Formula  System  Theory  Remark  Result
thermal ALD of NiSi from sequential Ni(C3H5)(C5H5) and then Si3H8 pulses on mixed Ni/Si-terminated NiSi(010) (b < a < c axis setting)  doses: 10 Pa for 2 s then 100 Pa for 10 s, with 5 s purges  a mean-field microkinetic model on rev-vdW-DF2 (worse than guessing on published processes)  this model missed its lab check; growth from the precursor alone may be false; the precursor already loosens a ligand as it lands; the model has no sink for the precursor's carbon, so any that stays limits growth; saturation is unsure, as dense layers rebuild the surface; by-products leave only because the model's crowding weakens their binding; self-limited growth, off the film's composition, with solid C favoured; not yet steady  net growth per cycle of nickel at a deposition temperature of 300 °C 0.18 atoms/nm²; net growth per cycle of silicon at a deposition temperature of 300 °C 0.35 atoms/nm²
three-step CpNiNO/O2/NH3 thermal ALD process for Ni on a Ni(111) surface  doses: 10 Pa for 2 s then 100 Pa for 10 s then 100 Pa for 10 s, with 5 s purges  a mean-field microkinetic model on optB88-vdW//rev-vdW-DF2 (worse than guessing on published processes)  this model missed its lab check; the model has no sink for the precursor's carbon, so any that stays limits growth; saturation is unsure, as dense layers rebuild the surface; no growth of Ni, with solid C favoured; that may be false, as this functional puts deposition too far uphill  net growth per cycle of nickel at a deposition temperature of 100 °C 0.00 atoms/nm²; net growth per cycle of nickel at a deposition temperature of 200 °C 0.011 atoms/nm²
thermal ALD of Ni2Si on Ni-terminated δ-Ni2Si(100) (axes b < a < c) from Ni(EtCp)2, then SiHCl3, then H2  doses: 10 Pa for 2 s then 100 Pa for 10 s then 100 Pa for 10 s, with 5 s purges  a mean-field microkinetic model on r2SCAN+rVV10//rev-vdW-DF2 (worse than guessing on published processes)  this model missed its lab check; growth from the precursor alone may be false; the model has no sink for the precursor's carbon, so any that stays limits growth; no growth of Ni2Si; that may be false, as this functional puts deposition too far uphill  net growth per cycle of nickel at a deposition temperature of 300 °C 0.0087 atoms/nm²; net growth per cycle of silicon at a deposition temperature of 300 °C 0.0074 atoms/nm²